Calculated properties

hexagonal Ni2Ir in P-6m2, No. 187 was studied in DFT-LDA, where its calculated band gap equals 0.00 eV.
Within DSH, cubic zinc selenide (+3% [111] uniaxial strain) is found to have a calculated band gap of 2.65 eV. As measured, unstrained ZnSe (F-43m) has a band gap of 2.8 eV (0 K).